Calculated properties

Hf5C2N3 [No. 166] ((0001) plane strained biaxially by +2.4%, remaining dimensions unchanged) was studied in optB88-vdW, where its density of states within about 0.2 eV of the Fermi energy equals 0.237 states/eV per atom.

CuNiRu [No. 42] (under an applied pressure of 15 GPa) was studied in LDA, where its density of states within about 0.2 eV of the Fermi energy equals 1.283 states/eV per atom and its average Fermi velocity equals 2.844 10⁵ m/s.

PbZnAg4Li2 [No. 166] was studied in RPBE+D3+SOC, where its density of states within about 0.2 eV of the Fermi energy equals 0.276 states/eV per atom.

WTa2CN2 [No. 38] ((100) plane strained biaxially by +2.4%, remaining dimensions unchanged) was studied in r²SCAN, where its density of states within about 0.2 eV of the Fermi energy equals 0.048 states/eV per atom.

Within GGA-PBEsol, HgCu3C [No. 221] (biaxially strained by +2.4% in the (001) plane) is found to have a density of states within about 0.2 eV of the Fermi energy of 0.311 states/eV per atom.

modderite (CoAs) was studied in GGA-PBE, where its density of states within about 0.2 eV of the Fermi energy equals 0.583 states/eV per atom, its spin polarization near EF equals 14.09 % and its largest local spin magnetic moment μ_spin equals 0.261 Bohr magnetons.

RhAl3N [No. 221] (using the Fe3RhN cell parameters) was studied in GGA-PBE, where its density of states within about 0.2 eV of the Fermi energy equals 0.268 states/eV per atom, its polycrystalline shear modulus in the Voigt-Reuss-Hill approximation equals 63.01 GPa, its E_Hill equals 172.8 GPa, its elastic constant C11 equals 272.7 GPa, its elastic constant C12 equals 200.5 GPa and its elastic constant C44 equals 91.44 GPa.

Within SCAN, LuDyFe4 [F-43m] (+2.4% biaxial strain in the (001) plane) is found to have a density of states within about 0.2 eV of the Fermi energy of 0.890 states/eV per atom, a spin polarization near EF of -36.69 % and a largest local spin magnetic moment μ_spin of 5.432 Bohr magnetons.

FeB-type TiSi [Pnma] (+1.5% uniaxial strain along [100]) was studied in GGA-PBEsol, where its density of states within about 0.2 eV of the Fermi energy equals 0.308 states/eV per atom, its E_strain equals 1.680 meV per atom and its σ (uniaxial, tension positive) equals 2.543 GPa.

Within MS2, BiSb [P63mc] (remark: doubtful) is found to have a density of states within about 0.2 eV of the Fermi energy of 0.350 states/eV per atom.

Within BLYP, V6BC3 [Amm2] (on the lattice of Nb6BC3) is found to have a density of states within about 0.2 eV of the Fermi energy of 0.586 states/eV per atom.

B2 ZrRu [Pm-3m] was studied in MS2, where its density of states within about 0.2 eV of the Fermi energy equals 0.270 states/eV per atom and its average Fermi velocity equals 7.059 10⁵ m/s.